DFT results

rhombohedral MgSc$_{2}$Hf(10$\bar{1}$0) (R$\bar{3}$m), film 4.6 angstroms in thickness by r²SCAN+SOC (remark: doubtful: it includes the strain energy of another functional's geometry) -> γ$_{surf}$ 1.43 J m⁻²
RhSb (Pnma), (001) surface, 9.5 Å film by r²SCAN -> γ$_{surf}$ 1.03 J m⁻²
CoNi2Sn4 (C2/m), (110) surface, 7.6 Å film by GAM -> electronic density of states near the Fermi level (within about 0.2 eV) 0.784 states/eV per atom
tetragonal TiNi$_{2}$Si$_{2}$ (I4/mmm), neutral carbon interstitial defect (C$_\text{i}$), 25-atom simulation cell by r²SCAN+rVV10 -> electronic density of states near the Fermi level (within about 0.4 eV) 0.563 states/eV per atom
orthorhombic ZrCoSi$_{2}$ (Immm), hafnium on the zirconium site (Hf$_\text{Zr}$) (14-fold site), 1 out of 8 by TM (remark: doubtful: it includes the strain energy of another functional's geometry) -> substitution energy E$_{sub}$ 0.35 eV
orthorhombic MnTe$_{2}$ (manganese ditelluride) (Cmcm), niobium on the manganese site (Nb$_\text{Mn}$), 1 out of 8 by MS0 (remark: doubtful: it includes the strain energy of another functional's geometry) -> substitution energy E$_{sub}$ 0.15 eV
tetragonal Ti$_{2}$Nb$_{2}$CN$_{3}$(110) (P4mm), film 6.5 angstroms in thickness by r²SCAN -> average nearest-neighbor distance 2.074 Å, slab thickness between the outermost nuclei 4.728 Å, shortest interatomic distance 1.985 Å
NbMoCN (P-6m2), neutral Mo vacancy, 32-atom cell, from the pure elements by PET-MAD-S 1.6 (machine-learned potential) -> defect formation energy 2.78 eV
calcium titanate-type magnesium aluminate, tin on the magnesium site (Sn$_\text{Mg}$), 1 out of 6 by HSE06 -> calculated widest band gap in the vicinity of the Fermi level 3.579 eV, calculated energy gap between occupied and unoccupied states 3.579 eV
tetragonal Mg$_{2}$SeTe(110) (I$\bar{4}$2d), film 4.4 angstroms in thickness by MS-B86bl -> ionization energy 6.17 eV
monoclinic Sc$_{6}$SeS$_{5}$(010) (C2/m), film 16.5 angstroms in thickness by PBEsol -> electron work function 2.97 eV
tetragonal Ge$_{3}$Si$_{5}$ (I$\bar{4}$2m), neutral germanium-on-silicon antisite defect (Ge$_\text{Si}$) (next to 3 Ge and 1 Si), 64-atom simulation cell by DSH -> calculated widest band gap in the vicinity of the Fermi level 1.042 eV, calculated energy gap between occupied and unoccupied states 1.042 eV
hexagonal CoIn$_{6}$Bi$_{2}$ (P$\bar{6}$2m) by HSE06 (remark: doubtful: it includes the strain energy of another functional's geometry) -> E$_{f}$ 0.13 eV atom⁻¹
monoclinic TiS$_{3}$ (titanium trisulfide) (P2$_{1}$/m), chromium on the sulfur site (Cr$_\text{S}$) (site 3 of 3), 1 out of 24 by r²SCAN -> total magnetization of the cell 4 Bohr magnetons, largest atomic spin magnetic moment 3.069 Bohr magnetons
tetragonal Rh$_{2}$ZnGe(110) (P4/mmm), film 4.2 angstroms in thickness by HSEsol -> electron work function 4.83 eV
hexagonal Sc$_{3}$Hf$_{3}$MnBi$_{2}$ (P$\bar{6}$2m), neutral bismuth-site vacancy (V$_\text{Bi}$), 27-atom supercell, referenced to the pure elements by HSE06 (remark: doubtful: it includes the strain energy of another functional's geometry) -> defect formation energy 3.29 eV
rhombohedral Pt$_{3}$Sn$_{4}$ (R$\bar{3}$m), lead on the tin site (Pb$_\text{Sn}$) (7-fold site), with 25% lead by AM05 -> electronic density of states near the Fermi level (within about 0.4 eV) 0.358 states/eV per atom
tetragonal LaRhGa$_{3}$(100) (I4mm), film 8.6 angstroms in thickness by r²SCAN+SOC -> calculated VBM–CBM gap 0.00 eV
triclinic In$_{3}$Al$_{3}$P$_{5}$As (P1), silicon on the indium site (Si$_\text{In}$) (site 2 of 3), 1 out of 6 by TM (remark: doubtful: it includes the strain energy of another functional's geometry) -> substitution energy E$_{sub}$ 0.93 eV
IrCo2Ni2Al5 (P4mm) by r²SCAN -> electronic density of states near the Fermi level (within about 0.4 eV) 0.325 states/eV per atom, spin polarization near E$_{F}$ 18.66 %, largest atomic spin magnetic moment 0.832 Bohr magnetons
hexagonal CaRuO$_{3}$ (calcium ruthenium trioxide) (P6$_{3}$22), indium on the calcium site (In$_\text{Ca}$), 1 out of 6 by HSE06 (remark: doubtful: the cell isn't fully relaxed) -> electronic density of states near the Fermi level (within about 0.4 eV) 0.222 states/eV per atom
monoclinic Sr$_{3}$IrO$_{6}$ (P2$_{1}$/c), yttrium on the strontium site (Y$_\text{Sr}$) (8-fold site), 1 out of 12 by MS1 (remark: not the ground state) -> total magnetization of the cell 11 Bohr magnetons, largest atomic spin magnetic moment 1.537 Bohr magnetons
tetragonal SrRh$_{2}$Zn$_{2}$ (I4/mmm) by r²SCAN+D3(BJ)-ATM -> calculated VBM–CBM gap 0.00 eV
tetragonal Mg$_{2}$NbIn (P4/mmm), neutral magnesium-on-indium antisite defect (Mg$_\text{In}$), 32-atom simulation cell by HSE06 -> electronic density of states near the Fermi level (within about 0.4 eV) 0.310 states/eV per atom